compound	symmetry	system	method	remark	ω_max(Γ) [1/cm]
β1-trinickel silicide	-	+2% [110] uniaxial strain	r²SCAN	without LO-TO splitting	335
hexagonal phosphorus(III) chloride	P6₃, No. 173	pressure: 1.5 GPa	PET-MAD-S 1.6+D3(BJ) (machine-learned potential)	without LO-TO splitting	513
rhombohedral molybdenum(III) chloride	R3̄c, No. 167	-	PBEsol	without LO-TO splitting	351
AgTaPt2	Pmm2	-	PBEsol	without LO-TO splitting	195
WPt	P4/nmm	-	PBEsol	without LO-TO splitting	217
monoclinic SnGe₃C₂	Cm, No. 8	pressure: 8 GPa	SevenNet-0 (machine-learned potential)	doubtful: it relaxed to a cell whose proportions differ from the given one's by over 8%; without LO-TO splitting	1071
hexagonal PdIn	P6₃/mmc, No. 194	-	r²SCAN	without LO-TO splitting	188
rhombohedral Al₂In₃As₅	R3m, No. 160	pressure: 2 GPa	HSE06	without LO-TO splitting	380
Cu4Sb	I4/m	-	PBEsol	without LO-TO splitting	192
Y4PSb3	Cmmm	-	PBEsol	without LO-TO splitting	234
monoclinic B₂BrI₅	Pm, No. 6	-	r2SCAN+D3(BJ)	without LO-TO splitting	750
TiNi5	Cmmm	-3% uniaxial strain along [001], other dimensions held	HSE06	without LO-TO splitting	297